WB (Fm-3m), (100) slab
functional: DFT-r2SCAN
specific surface energy: 1.1 J m⁻²

Rh4ScSi2 (Pnma), (410) slab
functional: DFT-r2SCAN
specific surface energy: 1.9 J m⁻²

Ga3Hf4Lu2N3 (Cmcm), (110) slab
functional: DFT-r2SCAN
specific surface energy: 1.8 J m⁻²

Sc3P (Pnma), (010) slab
functional: DFT-r2SCAN
specific surface energy: 1.6 J m⁻²

TaWCo6 (P-6m2), (0001) surface, no spin
functional: DFT-PBEsol
specific surface energy: 3.2 J m⁻²

BeGa2SnP4 (I-4), (110) surface
functional: DFT-r2SCAN
remark: may be polar
specific surface energy: 1.0 J m⁻²

ErIr2Pt (P4/mmm), (112) surface
functional: DFT-PBEsol
specific surface energy: 2.2 J m⁻²

W3Zr2Si (P4332), (100) slab
functional: DFT-r2SCAN
specific surface energy: 2.7 J m⁻²

Al3RuNi2Y3 (P-62m), (21-31) slab, spin polarisation off
functional: DFT-r2SCAN
specific surface energy: 1.5 J m⁻²

Tl2Ge2O7 (C2/m), (001) slab
functional: DFT-r2SCAN
specific surface energy: 0.7 J m⁻²

W2TaB6 (R-3m), (01-15) slab
functional: DFT-r2SCAN
specific surface energy: 2.4 J m⁻²

Al3Rh2NiY3 (P-62m), (11-20) slab, spin polarisation off
functional: DFT-PBEsol
specific surface energy: 1.5 J m⁻²

AlScYLaO6 (P42/n), (101) slab
functional: DFT-r2SCAN
specific surface energy: 1.4 J m⁻²

Hf3P (Cmcm), (001) slab
functional: DFT-r2SCAN
specific surface energy: 2.1 J m⁻²

ZnCdMg6O8 (P4/mmm), (201) slab
functional: DFT-r2SCAN
specific surface energy: 1.1 J m⁻²

Ta4Hf2N3 (P42/mnm), (113) slab
functional: DFT-r2SCAN
specific surface energy: 2.3 J m⁻²

Sn2InON3 (R-3m), (0001) slab
functional: DFT-r2SCAN
specific surface energy: 1.6 J m⁻²

TaNiB (P-62m), (11-21) surface, no spin
functional: DFT-r2SCAN
specific surface energy: 3.0 J m⁻²

Ga2ZnGeP4 (I-4), (110) slab
functional: DFT-r2SCAN
specific surface energy: 1.1 J m⁻²

AlNi4Th (Cmmm), (131) slab, spin polarisation off
functional: DFT-r2SCAN
specific surface energy: 1.9 J m⁻²

SnInNi3 (R-3m), (10-11) slab, spin polarisation off
functional: DFT-r2SCAN
specific surface energy: 1.3 J m⁻²

Zr3ReOsSi2 (I41md), (114) surface
functional: DFT-r2SCAN
specific surface energy: 1.7 J m⁻²

In2Th6O (Fm-3m), (211) slab
functional: DFT-r2SCAN
specific surface energy: 1.0 J m⁻²

Ta2N3F (P21), (30-2) slab
functional: DFT-r2SCAN
specific surface energy: 1.1 J m⁻²

Ir2ErCa (P4/mmm), (001) slab
functional: DFT-r2SCAN
specific surface energy: 1.5 J m⁻²

RhCoFeMn (F-43m), (110) slab
functional: DFT-r2SCAN
specific surface energy: 2.3 J m⁻²

GaIr5Ti2 (P4/mmm), (100) slab
functional: DFT-r2SCAN
specific surface energy: 2.6 J m⁻²

rock-salt HgO, (111) slab
functional: r²SCAN+rVV10
specific surface energy: 0.5 J m⁻²

Nb2LuRb2CsO8 (P-3m1), (01-11) slab
functional: DFT-r2SCAN
specific surface energy: 0.5 J m⁻²

Nb2YK2CsO8 (P-3m1), (01-11) slab
functional: DFT-r2SCAN
specific surface energy: 0.5 J m⁻²

Ti3P (Pnma), (111) surface
functional: DFT-PBEsol
specific surface energy: 2.4 J m⁻²

Zr2Te (P63/mmc), (10-13) slab
functional: DFT-r2SCAN
specific surface energy: 1.3 J m⁻²